Computed values

## CaRuN3 (P2/m)
r2SCAN results
magnitude of the Ru quadrupole coupling constant: 106 MHz
highest zero-field quadrupole resonance frequency of the Ru nuclei: 31.3 MHz